formula & space group & system & theory & ΔQ in the one-dimensional configuration coordinate diagram (+1/0) [amu^½ Å] & largest atom displacement on changing charge state, +1/0 [angstrom] \\
\hline
rutile GeO2 & P42/mnm & Pt on Ge's site, net spin 1 μB at charge +1 and 0 μB at charge 0 & DFT (r2SCAN) & 0.74 & 0.04 \\